DFT results

| formula | space group | case | method | remark | result |
|---|---|---|---|---|---|
| Al<sub>2</sub>Ga<sub>3</sub>N<sub>3</sub>Sb<sub>2</sub> | No. 160 | - | HSE06 | - | computed bandgap energy 0.00 eV |
| CsCl-type KH | Pm-3m | +2.4% biaxial strain in the (001) plane | PBEsol | - | computed E<sub>g</sub> (direct) 3.422 eV |
| Ti3C | R-3c | - | PBEsol | - | electronic DOS in a window of about ±0.2 eV centered on the Fermi energy 0.814 states/eV per atom |
| HfSeH2 | Pmn21 | +2% uniaxial strain along [100] | r2SCAN+SOC | - | computed bandgap energy 0.31 eV |
| ordered ZrS<sub>0.5</sub>Se<sub>0.5</sub>Te | No. 156 | [11-20] axis strained uniaxially by -1% | r2SCAN+D3(BJ)-ATM | - | computed bandgap energy 0.00 eV |
| NaRhS<sub>2</sub> | No. 164 | - | HSE06 | - | computed bandgap energy 2.11 eV |
| NbRu2 | P-6m2 | - | vdW-DF3-opt2 | - | cell volume per atom 14.9 Å^3/atom |
| AlSr<sub>5</sub> | No. 155 | - | HSE06 | doubtful: it includes the strain energy of another functional's geometry | formation energy 0.16 eV atom⁻¹ |